monoclinic hafnium(IV) oxide, Ta_Hf-C_O, charge 0, spin 1/2, on the O site with 4 Hf at a mean 2.20 Å, about C1 symmetry, nucleus: Ta with 6 O at 1.96 to 2.26 Å and 1 C at 2.03 Å, part of the defect, 2.03 Å from the atom with the most spin | hybrid DFT (HSE06) (remark: transition-metal guests' couplings missed their lab check; this charge is never the stable one; the PAW potential made test molecules' isotropic parts too large; the isotropic part lacks core polarization; in a test radical the isotropic part was over 25% off the all-electron value) | principal ¹⁸¹Ta HFCC (lowest in magnitude) -58.5 MHz | ¹⁸¹Ta principal hyperfine constant of second-largest magnitude -67.9 MHz | largest-magnitude principal value of A(¹⁸¹Ta) -72.2 MHz